First-principles data

r²SCAN gives Mg$_2$Ti$_5$N$_8$ (C2/m, no. 12) a formation energy per atom of -1.59 eV atom⁻¹. PBEsol gives K$_2$Hf$_4$Zr$_2$C$_3$O$_6$ (C2/m, no. 12) (compare: mixture) an electronic band gap from the PBE functional revised for solids (PBEsol) of 0.00 eV. PBEsol gives the (211) surface of CaNiIr (Imma, no. 74) (no spin) an electron work function of 3.57 eV. r²SCAN predicts that the (111) surface of Ti$_2$TcFe (P4/mmm, no. 123) has a specific surface energy of 2.63 J m⁻². r²SCAN predicts that the (0001) surface of Be$_{12}$GeSi$_8$B$_3$C$_9$N$_3$ (P6$_3$cm, no. 185) has a specific surface energy of 1.45 J m⁻². r2SCAN+rVV10 predicts that HgVO3 (P-1) has a volumetric mass density of 7.09 g/cm3, an energy relative to the most stable decomposition products of -22 meV/atom and a cohesive energy of 4.76 eV atom⁻¹. r2SCAN+rVV10 gives Hg$_5$Te$_4$Se (R3m, no. 160) a volumetric mass density of 7.88 g/cm3, an energy relative to the most stable decomposition products of 14 meV/atom, a cohesive energy of 1.81 eV atom⁻¹ and a N(E$_F$) of 0.01 per eV per atom. r²SCAN gives the (211) surface of michenerite (BiPdTe) a specific surface energy of 0.60 J m⁻².